Calculations on monoclinic AgS (C2/c) with DFT (PBEsol) yield a density of 6.107 g/cm³, a mean distance to the nearest neighbour of 2.412 Å, a lattice constant a of 6.048 Å, a lattice constant b of 4.238 Å, a lattice constant c of 6.199 Å and a β of the conventional cell of 106.7 °. With MACE-MPA-0 (machine-learned potential), we obtain for tetragonal BaTi3O6 (P4/mmm) a volume of 12.3 Å³ per atom. With optB88-vdW, we obtain for BiAsSeTe2 (R3m) a bulk modulus of 31 GPa. With HSE06@PBE, we obtain for hexagonal Ge3Hf3N8 (P-6) a computed band gap of 2.73 eV. Calculations on monoclinic ordered Ba0.5Sr0.5Si2 (P2/m) (biaxially strained by +1.5% in the (010) plane, cell otherwise fixed) with DFT (PBEsol) yield a density of states within about 0.2 eV of the Fermi level of 0.270 states/eV per atom, an energy relative to the unstrained cell of 4.085 meV/atom and a mean in-plane stress, positive in tension of 1.850 GPa. With rSCAN, we obtain for orthorhombic Ca2ZrTiO6 (Amm2) (remark: doubtful: it includes the strain energy of another functional's geometry) an energy relative to the P4/mmm structure of -37.23 meV/atom. With DFT (PBEsol), we obtain for monoclinic Na4CuO3 (Cc) a computed band gap of 0.35 eV. Calculations on hexagonal GaTaC2 (P63mc) with RPBE yield a mean electron effective mass of 0.59 electron masses.